Simulation summary

formula & system & theory & remark & result \\
\hline
a shorted capacitor of monoclinic (P21/c) HfO2 (001) between Rh(110) electrodes & 8 cation planes thick, clamped to the polar phase's lattice, twofold axis a along the polar phase's long axis, fcc Rh strained to fit the film, abrupt single-domain model & RPBE on r2SCAN+rVV10 geometries & not checked against measurements & energy relative to the same capacitor with a polar film -104 meV per formula unit; part of the energy relative to the polar capacitor that comes from the two interfaces and the field -0.27 J/m² \\
short-circuited capacitor of tetragonal P42/nmc HfO2(100) with N-terminated TiN(111) electrodes & film of 8 cation layers held to the polar phase's cell, pseudocubic indexing, 4-fold axis in-plane and aligned with the polar phase's long axis, rock-salt (B1) TiN in-plane strained to the film, abrupt, single domain & r2SCAN+rVV10 & not checked against measurements; an electrode reconstructed; an electrode reconstructed in the reference capacitor & energy relative to the same capacitor with a polar film 136 meV per formula unit; part of the energy relative to the polar capacitor that comes from the two interfaces and the field 0.45 J/m² \\
a shorted capacitor of tetragonal (P42/nmc) Hf0.5Zr0.5O2 (100) between Ni(001) electrodes & 8 cation planes thick, ordered alloy, clamped to the polar phase's lattice, pseudocubic indices, fourfold axis in the plane along the polar phase's long axis, fcc Ni strained to fit the film, abrupt single-domain model & LDA on r2SCAN+rVV10 geometries & not checked against measurements & energy relative to the same capacitor with a polar film 77 meV per formula unit; part of the energy relative to the polar capacitor that comes from the two interfaces and the field 0.19 J/m² \\
monoclinic-phase (P21/c) HfO2 (001) capacitor with shorted O-terminated RuO2(100) top and bottom electrodes & 8 cation planes thick, clamped to the polar phase's lattice, twofold axis a along the polar phase's long axis, rutile RuO2 strained to fit the film, single domain & spin-polarized r2SCAN+rVV10 on geometries relaxed without spin & not checked against measurements; an electrode reconstructed; an interface reacted; an energy is sensitive to spin; an electrode reconstructed in the reference capacitor & energy relative to the same capacitor with a polar film 12 meV per formula unit \\